Computed values

crystal & case & functional & remark & majority-channel Mo d-level centroid in the conduction band, E − E$_{VBM}$ [eV] & onset of the majority-spin Mo d-derived states in the conduction band above the VBM [eV] & majority-spin Mo d band top in the conduction band, referenced to the valence band maximum [eV] & occupancy of the majority-spin Mo d-like state in the CB [%] & Mo weight of the majority-spin Mo d level in the conduction band [%] \\
\hline
α-Ga$_2$O$_3$ (R-3c) doped with Mo on 3.12% of the Ga sites (1.3×10²¹ cm⁻³) & neutral dopants on a regular lattice, r2SCAN cell of the dopant-free crystal, SOC off & DFT-r2SCAN & not checked against measurements & 6.89 & 6.69 & 6.99 & 0.0 & 35 \\
In$_2$O$_3$ (Ia-3) doped with molybdenum to 9.5×10²⁰ cm⁻³ (3.12% of the indium sites) & neutral dopants periodically arranged on sites of symmetry -3 with 6-fold oxygen coordination, undoped lattice constants from r2SCAN, SOC omitted & DFT-r2SCAN & not checked against measurements; another form is close in energy, and other methods may prefer it; dopant states pin the Fermi level, so the carrier count is an estimate & 2.19 & 2.06 & 2.27 & 95 & 76 \\
Zn2SnO4 (P4122) with Mo on 6.25% of the Sn sites (7.7×10²⁰ cm⁻³) & periodic array of neutral dopants, at the undoped r2SCAN lattice, no spin-orbit coupling & DFT-r2SCAN & not checked against measurements & 2.71 & 2.61 & 2.75 & 0.0 & 71 \\